Relaxed structures from a DFT study of EtOH adsorbed on bare α-Al2O3(1-102)

They can include metastable forms and reference structures, such as a clean host or a free molecule. Learned potentials proposed many of the starting structures, and made any amorphous part.

A slab (Al60C2H6O91), relaxed in r2SCAN+rVV10 with the first 50 atoms held:
159
Lattice="10.7983 0 0 0.6738 11.2722 0 0 0 30" pbc="T T F"
O 1.942 0.214 5
O 6.597 0.615 5
O 8.556 2.468 5
O 2.412 2.869 5
O 4.371 4.723 5
O 9.026 5.123 5
O 10.985 6.977 5
O 4.841 7.378 5
O 6.8 9.231 5
O 0.657 9.632 5
Al 8.32 0.701 5.405
Al 1.066 1.7 5.405
Al 4.136 2.955 5.405
Al 7.68 3.955 5.405
Al 10.749 5.21 5.405
Al 3.495 6.209 5.405
Al 6.565 7.464 5.405
Al 10.109 8.464 5.405
Al 2.38 9.719 5.405
Al 5.924 10.718 5.405
O 10.227 0.906 5.92
O 4.373 1.151 5.92
O 6.042 3.16 5.92
O 10.987 3.405 5.92
O 1.858 5.415 5.92
O 6.802 5.66 5.92
O 8.472 7.669 5.92
O 2.618 7.914 5.92
O 4.287 9.924 5.92
O 9.231 10.169 5.92
Al 2.884 0.315 6.686
Al 6.163 1.457 6.686
Al 9.498 2.569 6.686
Al 1.978 3.712 6.686
Al 5.314 4.824 6.686
Al 8.592 5.966 6.686
Al 1.129 7.078 6.686
Al 4.408 8.221 6.686
Al 7.743 9.333 6.686
Al 11.021 10.475 6.686
O 7.975 1.323 7.135
O 1.775 1.754 7.135
O 3.791 3.577 7.135
O 8.389 4.008 7.135
O 10.404 5.831 7.135
O 4.204 6.263 7.135
O 6.22 8.086 7.135
O 10.818 8.517 7.135
O 2.035 10.34 7.135
O 6.633 10.772 7.135
O 5.488 1.727 8.408
O 10.095 2.151 8.413
O 1.301 3.978 8.414
O 5.911 4.407 8.411
O 7.917 6.235 8.412
O 1.724 6.66 8.412
O 3.731 8.487 8.412
O 8.338 8.916 8.413
O 10.345 10.742 8.413
O 4.151 11.17 8.408
Al 8.595 0.927 8.803
Al 1.107 2.051 8.805
Al 4.407 3.18 8.803
Al 7.72 4.306 8.804
Al 11.024 5.435 8.804
Al 3.534 6.56 8.804
Al 6.836 7.691 8.804
Al 10.148 8.817 8.803
Al 2.656 9.947 8.805
Al 5.956 11.071 8.799
O 7.097 0.097 9.496
O 1.234 0.347 9.503
O 2.912 2.349 9.501
O 7.85 2.599 9.501
O 9.527 4.604 9.498
O 3.662 4.852 9.498
O 5.34 6.859 9.496
O 10.277 7.11 9.498
O 1.155 9.115 9.498
O 6.091 9.364 9.5
Al 3.031 0.645 10.207
Al 6.355 1.766 10.185
Al 9.663 2.896 10.193
Al 2.164 4.018 10.196
Al 5.469 5.152 10.187
Al 8.781 6.279 10.188
Al 1.285 7.408 10.19
Al 4.592 8.533 10.194
Al 7.896 9.664 10.191
Al 11.213 10.785 10.195
O 4.848 0.546 10.562
O 9.459 0.968 10.584
O 0.671 2.79 10.592
O 5.279 3.223 10.577
O 7.28 5.056 10.581
O 1.088 5.478 10.583
O 3.093 7.307 10.582
O 7.702 7.737 10.584
O 9.705 9.564 10.586
O 3.515 9.989 10.577
O 2.391 0.927 11.894
O 6.971 1.347 11.866
O 8.981 3.192 11.859
O 2.785 3.623 11.862
O 4.796 5.448 11.855
O 9.397 5.88 11.858
O 0.611 7.704 11.858
O 5.215 8.124 11.861
O 7.22 9.972 11.865
O 1.026 10.392 11.867
Al 5.406 0.129 12.271
Al 8.787 1.236 12.306
Al 1.292 2.35 12.328
Al 4.59 3.485 12.297
Al 7.879 4.638 12.302
Al 0.413 5.739 12.308
Al 3.688 6.889 12.306
Al 7.021 7.994 12.306
Al 10.303 9.142 12.306
Al 2.862 10.294 12.32
O 4.742 1.79 13.033
O 4.639 10.527 13.031
O 10.568 1.54 13.081
O 6.391 3.807 13.06
O 0.531 4.043 13.072
O 2.201 6.052 13.073
O 7.148 6.299 13.075
O 8.811 8.309 13.068
O 2.957 8.555 13.074
O 9.559 10.809 13.083
Al 6.617 2.017 13.557
Al 9.698 3.248 13.582
Al 2.438 4.246 13.589
Al 5.507 5.498 13.579
Al 9.054 6.503 13.585
Al 1.324 7.76 13.579
Al 4.859 8.754 13.593
Al 7.933 10.009 13.575
Al 0.683 11.008 13.589
Al 3.127 0.99 13.781
O 8.335 2.08 13.989
O 2.194 2.492 14.009
O 4.166 4.328 13.99
O 8.819 4.734 13.993
O 10.775 6.592 13.994
O 4.634 6.984 13.996
O 6.594 8.845 13.999
O 11.237 9.242 13.999
O 2.393 11.093 14.019
O 6.354 0.227 14.058
H 5.081 0.347 15.007
O 4.167 0.666 15.35
H 3.513 9.551 15.469
H 5.239 9.292 15.99
C 4.265 9.721 16.248
C 4.377 11.21 16.503
H 2.731 0.364 16.748
H 3.916 9.205 17.145
H 4.393 0.148 17.323

A slab (Al60C2H6O91), relaxed in r2SCAN+rVV10 with the first 50 atoms held:
159
Lattice="10.7983 0 0 0.6738 11.2722 0 0 0 30" pbc="T T F"
O 1.942 0.214 5
O 6.597 0.615 5
O 8.556 2.468 5
O 2.412 2.869 5
O 4.371 4.723 5
O 9.026 5.123 5
O 10.985 6.977 5
O 4.841 7.378 5
O 6.8 9.231 5
O 0.657 9.632 5
Al 8.32 0.701 5.405
Al 1.066 1.7 5.405
Al 4.136 2.955 5.405
Al 7.68 3.955 5.405
Al 10.749 5.21 5.405
Al 3.495 6.209 5.405
Al 6.565 7.464 5.405
Al 10.109 8.464 5.405
Al 2.38 9.719 5.405
Al 5.924 10.718 5.405
O 10.227 0.906 5.92
O 4.373 1.151 5.92
O 6.042 3.16 5.92
O 10.987 3.405 5.92
O 1.858 5.415 5.92
O 6.802 5.66 5.92
O 8.472 7.669 5.92
O 2.618 7.914 5.92
O 4.287 9.924 5.92
O 9.231 10.169 5.92
Al 2.884 0.315 6.686
Al 6.163 1.457 6.686
Al 9.498 2.569 6.686
Al 1.978 3.712 6.686
Al 5.314 4.824 6.686
Al 8.592 5.966 6.686
Al 1.129 7.078 6.686
Al 4.408 8.221 6.686
Al 7.743 9.333 6.686
Al 11.021 10.475 6.686
O 7.975 1.323 7.135
O 1.775 1.754 7.135
O 3.791 3.577 7.135
O 8.389 4.008 7.135
O 10.404 5.831 7.135
O 4.204 6.263 7.135
O 6.22 8.086 7.135
O 10.818 8.517 7.135
O 2.035 10.34 7.135
O 6.633 10.772 7.135
O 5.488 1.727 8.408
O 10.095 2.151 8.414
O 1.301 3.978 8.414
O 5.911 4.407 8.411
O 7.917 6.235 8.413
O 1.724 6.66 8.412
O 3.73 8.488 8.412
O 8.338 8.916 8.413
O 10.345 10.742 8.413
O 4.151 11.17 8.409
Al 8.595 0.927 8.804
Al 1.107 2.051 8.806
Al 4.407 3.18 8.804
Al 7.721 4.306 8.805
Al 11.024 5.435 8.804
Al 3.533 6.559 8.803
Al 6.836 7.691 8.803
Al 10.148 8.818 8.804
Al 2.655 9.947 8.806
Al 5.956 11.071 8.799
O 7.097 0.097 9.497
O 1.234 0.347 9.503
O 2.912 2.348 9.501
O 7.851 2.599 9.501
O 9.527 4.604 9.499
O 3.662 4.852 9.498
O 5.34 6.859 9.495
O 10.277 7.11 9.498
O 1.154 9.115 9.499
O 6.092 9.365 9.5
Al 3.031 0.645 10.208
Al 6.355 1.767 10.185
Al 9.663 2.896 10.194
Al 2.163 4.017 10.197
Al 5.47 5.152 10.187
Al 8.781 6.279 10.188
Al 1.284 7.408 10.191
Al 4.592 8.533 10.19
Al 7.896 9.664 10.191
Al 11.213 10.785 10.196
O 4.848 0.546 10.562
O 9.459 0.968 10.585
O 0.671 2.79 10.593
O 5.278 3.224 10.577
O 7.28 5.056 10.581
O 1.088 5.479 10.584
O 3.092 7.306 10.582
O 7.703 7.737 10.584
O 9.704 9.564 10.587
O 3.515 9.989 10.578
O 2.393 0.927 11.895
O 6.971 1.348 11.865
O 8.982 3.193 11.859
O 2.785 3.623 11.864
O 4.796 5.448 11.855
O 9.397 5.882 11.86
O 0.611 7.705 11.86
O 5.219 8.12 11.854
O 7.22 9.971 11.867
O 1.026 10.393 11.868
Al 5.407 0.131 12.271
Al 8.788 1.235 12.308
Al 1.293 2.349 12.33
Al 4.589 3.486 12.297
Al 7.88 4.64 12.303
Al 0.413 5.741 12.31
Al 3.684 6.884 12.304
Al 7.024 7.993 12.306
Al 10.301 9.143 12.309
Al 2.861 10.296 12.323
O 4.743 1.792 13.037
O 4.64 10.524 13.03
O 10.568 1.539 13.083
O 6.391 3.81 13.06
O 0.531 4.044 13.074
O 2.2 6.052 13.074
O 7.147 6.3 13.077
O 8.807 8.309 13.073
O 2.959 8.556 13.074
O 9.557 10.809 13.086
Al 6.619 2.022 13.555
Al 9.699 3.248 13.583
Al 2.437 4.246 13.592
Al 5.507 5.5 13.58
Al 9.053 6.503 13.589
Al 1.325 7.763 13.582
Al 4.862 8.749 13.569
Al 7.93 10.009 13.581
Al 0.685 11.007 13.591
Al 3.129 0.99 13.791
O 8.336 2.08 13.989
O 2.194 2.492 14.011
O 4.165 4.33 13.99
O 8.819 4.734 13.993
O 10.775 6.593 13.996
O 4.632 6.986 13.991
O 6.584 8.852 14.006
O 11.235 9.242 13.998
O 2.396 11.09 14.019
O 6.355 0.231 14.054
H 5.097 0.351 14.954
O 4.183 0.629 15.346
H 3.992 10.078 15.845
C 4.424 10.956 16.345
H 1.866 0.657 16.623
H 5.307 10.645 16.907
C 2.715 0.334 17.226
H 3.135 1.201 17.736
H 3.034 10.894 17.972

A slab (Al60C2H6O91), relaxed in r2SCAN+rVV10 with the first 50 atoms held:
159
Lattice="10.7983 0 0 0.6738 11.2722 0 0 0 30" pbc="T T F"
O 1.942 0.214 5
O 6.597 0.615 5
O 8.556 2.468 5
O 2.412 2.869 5
O 4.371 4.723 5
O 9.026 5.123 5
O 10.985 6.977 5
O 4.841 7.378 5
O 6.8 9.231 5
O 0.657 9.632 5
Al 8.32 0.701 5.405
Al 1.066 1.7 5.405
Al 4.136 2.955 5.405
Al 7.68 3.955 5.405
Al 10.749 5.21 5.405
Al 3.495 6.209 5.405
Al 6.565 7.464 5.405
Al 10.109 8.464 5.405
Al 2.38 9.719 5.405
Al 5.924 10.718 5.405
O 10.227 0.906 5.92
O 4.373 1.151 5.92
O 6.042 3.16 5.92
O 10.987 3.405 5.92
O 1.858 5.415 5.92
O 6.802 5.66 5.92
O 8.472 7.669 5.92
O 2.618 7.914 5.92
O 4.287 9.924 5.92
O 9.231 10.169 5.92
Al 2.884 0.315 6.686
Al 6.163 1.457 6.686
Al 9.498 2.569 6.686
Al 1.978 3.712 6.686
Al 5.314 4.824 6.686
Al 8.592 5.966 6.686
Al 1.129 7.078 6.686
Al 4.408 8.221 6.686
Al 7.743 9.333 6.686
Al 11.021 10.475 6.686
O 7.975 1.323 7.135
O 1.775 1.754 7.135
O 3.791 3.577 7.135
O 8.389 4.008 7.135
O 10.404 5.831 7.135
O 4.204 6.263 7.135
O 6.22 8.086 7.135
O 10.818 8.517 7.135
O 2.035 10.34 7.135
O 6.633 10.772 7.135
O 5.488 1.722 8.409
O 10.094 2.151 8.415
O 1.302 3.978 8.413
O 5.911 4.408 8.408
O 7.918 6.235 8.41
O 1.724 6.659 8.412
O 3.73 8.489 8.412
O 8.34 8.916 8.411
O 10.344 10.745 8.414
O 4.152 11.169 8.413
Al 8.591 0.929 8.806
Al 1.105 2.052 8.805
Al 4.412 3.176 8.799
Al 7.719 4.304 8.803
Al 11.022 5.432 8.804
Al 3.532 6.562 8.802
Al 6.839 7.691 8.803
Al 10.149 8.817 8.805
Al 2.65 9.947 8.805
Al 5.963 11.075 8.806
O 7.097 0.097 9.502
O 1.231 0.346 9.499
O 2.912 2.35 9.501
O 7.847 2.599 9.502
O 9.526 4.601 9.499
O 3.663 4.854 9.496
O 5.34 6.86 9.497
O 10.279 7.107 9.499
O 1.154 9.114 9.498
O 6.093 9.364 9.495
Al 3.042 0.641 10.194
Al 6.357 1.762 10.208
Al 9.653 2.89 10.198
Al 2.171 4.02 10.194
Al 5.467 5.154 10.182
Al 8.781 6.276 10.187
Al 1.284 7.407 10.189
Al 4.596 8.535 10.187
Al 7.899 9.663 10.19
Al 11.204 10.792 10.195
O 4.85 0.543 10.581
O 9.448 0.973 10.595
O 0.668 2.799 10.589
O 5.275 3.225 10.562
O 7.277 5.057 10.575
O 1.093 5.476 10.586
O 3.092 7.308 10.582
O 7.705 7.733 10.578
O 9.708 9.56 10.583
O 3.515 9.987 10.584
O 2.359 0.939 11.861
O 6.942 1.383 11.893
O 8.981 3.195 11.866
O 2.801 3.627 11.868
O 4.777 5.442 11.858
O 9.403 5.875 11.857
O 0.62 7.7 11.863
O 5.212 8.131 11.856
O 7.23 9.954 11.859
O 1.026 10.387 11.861
Al 5.468 0.155 12.322
Al 8.73 1.248 12.332
Al 1.252 2.372 12.313
Al 4.623 3.465 12.273
Al 7.871 4.626 12.294
Al 0.416 5.741 12.307
Al 3.684 6.895 12.303
Al 7.029 8.009 12.298
Al 10.305 9.146 12.307
Al 2.84 10.252 12.31
O 6.376 3.828 13.026
O 10.566 1.548 13.084
O 4.69 1.782 13.05
O 0.537 4.04 13.076
O 2.212 6.041 13.084
O 7.157 6.306 13.057
O 8.822 8.306 13.069
O 2.961 8.547 13.077
O 4.632 10.559 13.073
O 9.573 10.809 13.08
Al 5.533 5.517 13.544
Al 3.08 0.986 13.584
Al 9.691 3.245 13.59
Al 2.443 4.24 13.583
Al 9.054 6.504 13.576
Al 1.321 7.759 13.591
Al 4.874 8.758 13.583
Al 7.937 10.004 13.587
Al 0.676 11.017 13.585
Al 6.569 2.009 13.789
O 6.387 0.198 14.005
O 8.345 2.089 14.017
O 2.212 2.482 14.006
O 8.814 4.738 13.999
O 10.778 6.585 13.994
O 4.638 6.98 13.986
O 6.595 8.827 13.991
O 11.246 9.245 13.996
O 2.401 11.098 13.994
O 4.187 4.313 14.051
H 4.979 3.292 14.969
O 5.702 2.676 15.358
H 7.18 4.073 15.806
C 6.479 3.417 16.336
H 7.889 1.829 16.601
H 5.775 4.022 16.914
C 7.221 2.439 17.211
H 6.525 1.785 17.736
H 7.818 2.98 17.946
